Formula, Symmetry, Case, Method, Remark, Formation energy [eV/atom]
PtRuNi₂Si₂Ge₂, Pm, superlattice with 1/1 periodicity, DFT-PBEsol, -, -0.45
BaAsBr, Cc, -, SevenNet-l3i5 (machine-learned potential), -, -1.08
AuSb4, Ccce, -, r²SCAN+rVV10, doubtful: it includes the strain energy of another functional's geometry, 0.17
ZrTiCl₈, P2, superlattice with 1/1 periodicity, DFT (LDA), -, -1.95